{"formula": "BeCdSnSiP4", "sg": "I-4", "xc": "HSE06", "computed energy band gap [eV]": 1.52}
{"formula": "orthorhombic SnInHf", "sg": "Cmcm, #63", "xc": "HSE12s", "computed energy band gap [eV]": 0.00}
{"formula": "tetragonal ordered Mg0.5Hg0.5Te", "sg": "P-4m2, #115", "xc": "SOGGA11-X", "computed energy band gap [eV]": 3.06}
{"formula": "tetragonal ordered Mg0.2Cd0.8O", "sg": "I-4, #82", "case": "under uniaxial strain of -2.25% in the [001] direction, other dimensions fixed", "xc": "PBEsol+D3(BJ)", "computed energy band gap [eV]": 0.25}
{"formula": "tetragonal Ru3WTi4", "sg": "P4/mmm, #123", "xc": "r²SCAN+rVV10", "computed energy band gap [eV]": 0.00}
{"formula": "GaAsS4", "sg": "I-4", "case": "on the lattice of AlAsS4", "xc": "PBE0", "computed energy band gap [eV]": 3.63}
{"formula": "tetragonal RuLaGe3", "sg": "I4mm, #107", "xc": "r²SCAN+rVV10", "computed energy band gap [eV]": 0.00}
{"formula": "rhombohedral SnPb3MgS5", "sg": "R3m, #160", "case": "uniaxially strained by -1.2% along [0001]", "xc": "r²SCAN+SOC", "computed energy band gap [eV]": 0.15}
{"formula": "hexagonal NiTiGe", "sg": "P-6m2, #187", "case": "constrained to the TiIrGe lattice", "xc": "MS-B86bl", "computed energy band gap [eV]": 0.00}
{"formula": "tetragonal Al3BP4", "sg": "P-4m2, #115", "xc": "optB86b-vdW", "computed energy band gap [eV]": 0.99}
{"formula": "monoclinic CdCu2SiSeTe3", "sg": "Cm, #8", "case": "uniaxially strained by -2% along [100]", "xc": "evGW0@r²SCAN", "computed energy band gap [eV]": 0.98}
{"formula": "LaLuNb2O8", "sg": "Cm", "case": "-2% biaxial strain in the (001) plane", "xc": "HISS", "computed energy band gap [eV]": 5.26}
{"formula": "tetragonal SnTaBa2O6", "sg": "P4/mmm, #123", "case": "uniaxially strained by +1.5% along [110]", "xc": "HISS", "computed energy band gap [eV]": 0.00}
{"formula": "Ag2Al2S2TeSe", "sg": "P1", "xc": "r2SCAN", "computed energy band gap [eV]": 1.96}
{"formula": "TiNbPtAl3", "sg": "Amm2", "xc": "LDA", "computed energy band gap [eV]": 0.00}
{"formula": "orthorhombic barium metatitanate", "sg": "Amm2, #38", "xc": "r2SCAN", "computed energy band gap [eV]": 2.65, "measured": "BaTiO3 (perovskite, P4mm): band gap 3.3 eV (approximate)"}
{"formula": "trigonal Ga2Zn2ScSr", "sg": "P-3m1, #164", "case": "constrained to the SrYZn2Ga2 lattice", "xc": "HSE06", "computed energy band gap [eV]": 0.00}
{"formula": "rhombohedral CrY2N", "sg": "R-3m, #166", "case": "+1.5% (0001) biaxial strain", "xc": "HSE06", "computed energy band gap [eV]": 0.00}
{"formula": "orthorhombic InAgSeTe", "sg": "I212121, #24", "xc": "GW (G0W0@HSE06)", "computed energy band gap [eV]": 1.11}
{"formula": "orthorhombic tellurium(IV) oxide", "sg": "Fdd2, #43", "case": "+3% (001) biaxial strain", "xc": "PBEsol", "computed energy band gap [eV]": 2.97, "measured": "unstrained TeO2 (amorphous): optical gap 3.37 eV"}
{"formula": "rhombohedral KGdO2", "sg": "R-3m, #166", "xc": "HSE12s", "computed energy band gap [eV]": 2.38}
{"formula": "orthorhombic CuAuAgSbTe4", "sg": "P222, #16", "xc": "LDA", "computed energy band gap [eV]": 0.00}
{"formula": "Sn3Ge3Se2Te4", "sg": "Cm", "xc": "mBJ", "remark": "doubtful: the cell's symmetry or starting geometry may have kept it from a lower structure", "computed energy band gap [eV]": 0.56}
{"formula": "monoclinic ordered Hf0.5Zr0.5S1.5Te0.5", "sg": "Cm, #8", "case": "-1.5% (100) biaxial strain", "xc": "r²SCAN+D3(BJ)", "computed energy band gap [eV]": 0.00}
{"formula": "ScGaAlN3", "sg": "I4mm", "xc": "HSE06", "computed energy band gap [eV]": 1.97}
{"formula": "SrCu2Te2", "sg": "I4/mmm", "case": "+2.4% uniaxial strain along [100]", "xc": "r2SCAN", "computed energy band gap [eV]": 0.69}
{"formula": "trigonal VTi3C2Ge2", "sg": "P3m1, #156", "xc": "HSE06", "computed energy band gap [eV]": 0.00}
{"formula": "cubic Ag2ScMg", "sg": "Fm-3m, #225", "xc": "LDA", "computed energy band gap [eV]": 0.00}
{"formula": "PtSSe", "sg": "P3m1", "case": "at 4 GPa", "xc": "rev-vdW-DF2", "computed energy band gap [eV]": 0.00}
{"formula": "triclinic KB3S5", "sg": "P1, #1", "case": "uniaxially strained by +1.2% along [010]", "xc": "HSE06", "computed energy band gap [eV]": 3.63}
{"formula": "monoclinic Er2Ba2O5", "sg": "C2/m, #12", "case": "+2.25% biaxial strain parallel to (010), zero out-of-plane strain", "xc": "HSE06", "computed energy band gap [eV]": 4.57}
{"formula": "TaAgPtNi", "sg": "I-4m2", "xc": "PBEsol", "computed energy band gap [eV]": 0.00}